methylated amorphous SiO₂ with 2.8 Si-CH₃/nm² and 1.4 OH/nm² (model of SiOCH), inhibitor layer of octylphosphonic acid (bound by OctPO3H2 + OH* → PC8H18O3* + H2O), slab cell with a surface area of 1.45 nm² by r2SCAN+rVV10 (remark: this method missed its lab check on layers' densities and losses; another form might fill its gaps; one patch of a glass that a learned potential made; the slab may have a lower form) → reaction energy per added molecule from 0 to 0.7 per nm² -0.68 eV, reaction energy per added molecule from 0.7 to 1.4 per nm² 0.21 eV
bare Cu(111), inhibitor layer of methoxytrimethylsilane (bound by SiMe3(OMe) → SiC4H11O* + ½ H2), 1.48 nm² cell by optB88-vdW//r2SCAN+rVV10 (remark: r2SCAN+rVV10 missed its lab check on layers' densities and losses; this layer may not form) → reaction energy per added molecule from 0 to 0.7 per nm² 0.24 eV, reaction energy per added molecule from 0.7 to 1.3 per nm² 0.04 eV, reaction energy per added molecule from 1.3 to 2 per nm² 0.06 eV